First-principles data

We ran r2SCAN ΔSCF on r2SCAN+rVV10 geometries on a surface Ru atom (bonded to H, O and 9 Ru, and to O of the adsorbate; 1.0 Å below the adsorbate-free surface's top heavy atom) beside the adsorbed product of the step H2O → OH* + H* (H2O dissociates at a bond to H) on Ru(0001) with one hcp-bound O atom per four top-layer Ru atoms (2×2 periodicity) (θ = 0.99 nm⁻²) (remark: the product may have lower forms) and found that its Ru 3d5/2 core-level binding energy relative to EF (calibrated against one experimental peak) is 280.25 eV, its XPS chemical shift of Ru 3d5/2 from the substrate component is 0.25 eV, its Ru 3d5/2 BE shift from the substrate line (initial-state part only) is 0.32 eV and its core-hole screening contribution to the Ru 3d5/2 BE shift relative to the substrate signal is -0.07 eV.